Simulation summary

With HSE06+D3, we obtain for ScSeF (No. 59) a calculated E$_{g}$^dir of 2.539 eV.